Calculated properties

Crystal; Space group; Method; Largest local moment [μB]; Magnetisation μ_0M [T]; abs((N_↑ − N_↓)/(N_↑ + N_↓)) at E_F [%]; Energy by which FM order is favored over the best competing order [meV per magnetic atom]
MnFe₂Pd; Fm3̄m; r²SCAN; 3.48; 2.20; 65; 22